DFT results

Mo₂SnPbO₈ in No. 4; DFT (r2SCAN); hole effective mass mh* harmonically averaged over directions 2.254 m0; ω_max(Γ) of the simulation cell 935.5 cm-1; mixing enthalpy with respect to P213 MoSnO₄ and P213 MoPbO₄ -1.335 meV/atom
silver lanthanum tungstate in No. 82; DFT (r2SCAN) (remark: doubtful); hole effective mass mh* harmonically averaged over directions 6.378 m0
Cd₃Sb₂S₄Te₂ in No. 166; r2SCAN+rVV10; hole effective mass mh* harmonically averaged over directions 0.592 m0
CsPbBiBr₆ in No. 149; DFT (PBEsol) (remark: doubtful); hole effective mass mh* harmonically averaged over directions 8.543 m0
RbSnAs in P3m1; DFT (r2SCAN); hole effective mass mh* harmonically averaged over directions 0.336 m0
BaCaMo2O8 in I-4; DFT (LDA) (remark: doubtful); hole effective mass mh* harmonically averaged over directions 2.340 m0
ordered Zn₀.₅Cd₀.₅AlBr₄ in No. 1; optB88-vdW (remark: doubtful); hole effective mass mh* harmonically averaged over directions 2.353 m0
Li4Ba2Ca2Sb3As in Cm; DFT (r2SCAN); hole effective mass mh* harmonically averaged over directions 0.213 m0; ω_max(Γ) of the simulation cell 393.4 cm-1; mixing enthalpy with respect to P-3m1 Li₂BaCaAs₂ and P-3m1 Li₂BaCaSb₂ 11.31 meV/atom
ZnSiS₃ in No. 148; DFT (PBEsol) (remark: doubtful); hole effective mass mh* harmonically averaged over directions 0.607 m0
Na₂CdSiSe₂Te₂ in No. 5; DFT (r2SCAN); hole effective mass mh* harmonically averaged over directions 1.033 m0
MgHgZnSSe2 in Cc; hybrid DFT (HSE06) (remark: doubtful); hole effective mass mh* harmonically averaged over directions 0.386 m0
K2SiCl6 in Fm-3m; DFT (PBEsol) (remark: doubtful); hole effective mass mh* harmonically averaged over directions 1.375 m0
YHSeS in No. 6; optB88-vdW; hole effective mass mh* harmonically averaged over directions 0.582 m0; mixing enthalpy with respect to Pmn21 YHSe₂ and Pmn21 YHS₂ 9.243 meV/atom
ordered W₀.₅Mo₀.₅S₁.₇₅Se₀.₂₅ in No. 156; optB88-vdW; hole effective mass mh* harmonically averaged over directions 0.999 m0
In2Ga2Se3S in Pm; HLE16; hole effective mass mh* harmonically averaged over directions 1.001 m0
RbHgF in No. 129; PBEsol+D3 (remark: doubtful: it relaxed to a cell whose proportions differ from the given one's by over 8%); hole effective mass mh* harmonically averaged over directions 0.665 m0; Voigt–Reuss–Hill shear modulus 17.75 GPa; E_Hill 46.19 GPa; elastic stiffness constant C11 61.01 GPa; elastic stiffness constant C12 39.31 GPa
Sc2GaAl2N5 in R-3m; DFT (r2SCAN); hole effective mass mh* harmonically averaged over directions 0.610 m0
Bi₃O₄Br in No. 123; DFT (LDA) (remark: doubtful); hole effective mass mh* harmonically averaged over directions 2.950 m0
Al₂SSe₂ in No. 44; DFT (LDA); hole effective mass mh* harmonically averaged over directions 1.111 m0
MgHfSe₃ in No. 148; DFT (PBEsol); hole effective mass mh* harmonically averaged over directions 0.347 m0; Voigt–Reuss–Hill shear modulus 28.99 GPa; E_Hill 75.66 GPa; elastic stiffness constant C11 104.4 GPa; elastic stiffness constant C12 46.25 GPa
Cs₂RbAuC₄N₄ in No. 9; hybrid DFT (HSE06) (remark: doubtful); hole effective mass mh* harmonically averaged over directions 8.592 m0
SrH2PbO2BrCl in Cm; DFT (r2SCAN) (remark: doubtful); hole effective mass mh* harmonically averaged over directions 2.458 m0
Ba2SnS4 in Ama2; r2SCAN-L; hole effective mass mh* harmonically averaged over directions 0.915 m0
half-Heusler HfPtGe; DFT (PBEsol); hole effective mass mh* harmonically averaged over directions 0.317 m0; Voigt–Reuss–Hill shear modulus 65.77 GPa; E_Hill 174.1 GPa; elastic stiffness constant C11 227.3 GPa; elastic stiffness constant C12 132.9 GPa